Simulation summary

Compound	Case	Functional	Remark	Harmonic isotope shift for ⁷Li → ⁶Li substitution at the defect Li site [cm^-1]	Isotopic shift Δν in the harmonic approximation (¹⁰B relative to ¹¹B at the B atom of the defect) [cm^-1]	Harmonic wavenumber shift Δν for ¹⁵N-for-¹⁴N substitution at one nitrogen atom 1.79 Å from the defect's boron [cm^-1]
Ga1 N1	Li in an interstitial position neighboring a B-on-Ga substitution, charge +1, Cs symmetry, local vibrational mode: the 8th highest of 9, in a phonon gap	r2SCAN meta-GGA	its lab check passed, but had no case like this	7.3	4.2	-2.8